Simulation summary

Compound; Space group; Case; Functional; Remark; Result
amorphous SiO₂ with an OH coverage of 4.1 nm⁻²; -; "etch step (*O)SiF3 + HF(g) → *OH + SiF4(g) (HF breaking the last Si-O back bond; once the site has reacted with 1 HF), at a site where one Si atom starts bonded to F at 1.56, F at 1.57, F at 1.57, O at 1.59 Å, 1.45 nm² cell"; r²SCAN+rVV10; "one patch of a glass that a learned potential made; one site of one small amorphous model; the saddle covers only part of the step; the surface is metastable, as it has a lower form"; "interatomic Si-F distance in the activated complex (bond made by the reaction) 1.90 Å; interatomic O-H distance in the activated complex (bond made by the reaction) 1.18 Å; F-H separation at the saddle point (bond broken in the reaction) 1.19 Å; Si-O separation at the saddle point (bond broken in the reaction) 1.74 Å; lower bound on the imaginary frequency of the first-order saddle point 747 1/cm"
reaction RuCp2* → Ru(Cp)* + (Cp)* on Ru(0001) precovered with 1.9 (Cp) per nm²; -; 1.59 nm² cell; rev-vdW-DF2; "this method missed its lab check on clean surfaces' barriers; DFT didn't follow the whole path; it binds differently on the clean surface; the clean surface's value is doubtful"; transition-state destabilization relative to the clean surface, both energies referenced to the gas (positive = less stable) 0.68 eV
a-InGaZnO₄ at a low density of 5.24 g/cm³; -; "O atom (neighbours Zn at 1.92 Å (which has 4 O), In at 2.07 Å (5 O), In at 2.13 Å (4 O); 2.62 Å from the defect) at an O vacancy holding two H (charge +1; as one H on metal and a hydroxyl; the missing O was bonded to 1 In, 1 Ga and 1 Zn; nearest metals Ga at 1.7 Å, Zn at 2.0 Å, Zn at 2.9 Å, In at 3.0 Å and In at 3.6 Å)"; LAK on r²SCAN geometries; "not checked against measurements; a learned potential made the glass"; "¹⁷O a_iso -99.0 MHz; smallest-magnitude principal component of the oxygen-17 hyperfine interaction -88.0 MHz; ¹⁷O hyperfine coupling A_yy (intermediate-magnitude principal value) -88.0 MHz; principal ¹⁷O hyperfine coupling constant of largest magnitude -122 MHz"
SiCl₃CH₂CHCH₂(a) → CH₂CHCH₂(a) + SiCl₃(a) at the Si-terminated NiSi₂(111) surface; -; -; harmonic transition-state theory on rev-vdW-DF2; this method missed its lab check on barriers; "log10 of the forward rate coefficient in s⁻¹ at 200 °C -1.0; log10 of the forward rate coefficient in s⁻¹ at 300 °C 1.6; log10 of the forward rate coefficient in s⁻¹ at 400 °C 3.4; log10 of the site-normalized backward rate constant in s⁻¹ at unit coverages, 300 °C -1.8; common logarithm of the reaction probability per molecule striking the surface from the gas at 300 °C -7.9"
aqueous cleavage of the Si-N bond of Si(NH2)2(OH)-NHSiH3 (a cluster model of silicon nitride) by acetic acid; -; 3 further explicit waters, etchant at 1 mol/L, associative path; ωB97M-V/SMD//B3LYP-D4; this method missed its lab check; "G(reactant complex) − G(separated reactants) at 25 °C 6.4 kJ/mol; first transition-state free energy referenced to the reactants at infinite separation (silicon–oxygen bond formation, 25 °C) 38.9 kJ/mol; Gibbs free energy of the first intermediate (adduct) relative to the separated reactants at 25 °C 11.4 kJ/mol; Gibbs free energy of the second transition state (H transfer) relative to the separated reactants at 25 °C 21.4 kJ/mol; free energy of intermediate 2 (an adduct) with respect to the isolated reactants at 25 °C -7.0 kJ/mol; Gibbs free energy change for forming the third intermediate (adduct) from the isolated reactants at 25 °C -39.4 kJ/mol"
clean Cu(111); -; "reaction [C2F3O2]* + HfCp(NMe2)3 → NMe2* + [C2F3O2]Hf(C5H5)(NMe2)2* (HfCp(NMe2)3 = (cyclopentadienyl)tris(dimethylamido)hafnium) at a full inhibitor layer of CF3COOH (bound by CF3COOH → C2O2F3* + ½ H2; 6.1 per nm²), 1.48 nm² cell, gas at 10 Pa"; transition-state theory on r²SCAN+rVV10; "not checked against measurements; a surface atom is drawn up, over an unknown barrier; an unconfirmed saddle; its electronic state is in doubt; the adsorbed precursor is ionized, so this holds only at about one per cell; with estimated vibrations"; "Arrhenius activation energy of the reaction from the adsorbed state at 250 °C 2.40 eV; log10 of the first-order pre-exponential factor for reaction of the adsorbed species in s⁻¹ at 250 °C 12.7; decadic logarithm of the rate coefficient in s⁻¹ for reaction out of the adsorbed state at 250 °C -10.4; log10(forward TOF / s⁻¹) at 250 °C, without the back reaction -16.5"
CaZn₂Ge₂; I4/mmm, tetragonal; r2SCAN structure; LAK; -; "ρ₀λ product along a (constant mean free path approximation) 23.4 ×10⁻¹⁶ Ω m²; resistivity–mean free path product for transport along c, constant-λ approximation 28.6 ×10⁻¹⁶ Ω m²; ρλ product (constant mean free path, from the direction-averaged conductivity) 24.9 ×10⁻¹⁶ Ω m²"
amorphous HfO2 with 6.7 OH per nm²; -; reaction O-H* + Zr(NMe2)4 → O-Zr(NMe2)3* + HNMe2 (Zr(NMe2)4 = tetrakis(dimethylamido)zirconium), 1.19 nm² cell, gas at 10 Pa; transition-state theory on r²SCAN+rVV10; "this method missed its lab check on sticking probabilities; an upper limit; no saddle was found; one patch of a glass that a learned potential made; with estimated vibrations"; "log10(net TOF / s⁻¹) at 150 °C, without competing reactions 4.2; log10(net TOF / s⁻¹) at 250 °C, without competing reactions 4.1; log10(net TOF / s⁻¹) at 350 °C, without competing reactions 4.1; log10(net TOF / s⁻¹) at 450 °C, without competing reactions 4.1"